Calculated properties

single hydrogen atom at an oxygen vacancy site in amorphous In-Ga-Zn oxide, cation ratio In:Ga:Zn = 3:2:1, Fermi level at the conduction band minimum, against ½O2 and ½H2 | HISS (remark: a learned potential made the glass; not checked against measurements; some of its traps are shallow in r2SCAN, and may ionise in a larger cell) | standard deviation over sites of the formation energy (charge -1) 0.49 eV
surface of amorphous InGaZnO<sub>4</sub>, initially clean, on which O atoms at an areal density of 7.7 nm⁻² have each been replaced with 2 F, removal of one surface atom as GaF3(g), 1.16 nm² cell | r²SCAN+rVV10 (remark: not checked against measurements; a rebuilt layer, which a real surface needn't reach; an upper bound; one patch of a glass that a learned potential made) | removal energy (at the easiest site found, with any ligands taken from the surface) 3.79 eV
the gas-phase reaction Nb(OtBu)5 → Nb(OH)(OtBu)4 + Me2C=CH2 | r²SCAN-D4//PBE0-D3(BJ) (remark: not checked against measurements) | reaction enthalpy at 298 K 58.1 kJ/mol
C15 Laves phase BaPd<sub>2</sub>, r2SCAN structure | LAK + Boltzmann transport with a constant relaxation time (remark: the same calculation in r2SCAN missed its lab check on Hall coefficients for a constant mean free path; the mean Hall coefficient's sign depends on the scattering that is assumed) | ordinary weak-field Hall coefficient at 295 K (negative if electron-like) 18.8 ×10⁻¹⁰ m³/C